Calculated properties

Within r2SCAN, ZnAg (space group I41/amd) is found to have a ρ_calc of 9.219 g/cm^3, a mean nearest-neighbour distance of 2.695 Å, an a-axis lattice constant of 3.811 Å, a unit-cell parameter c of 8.597 Å and a mean distance between the zinc site and the 12 closest atoms of 2.813 Å.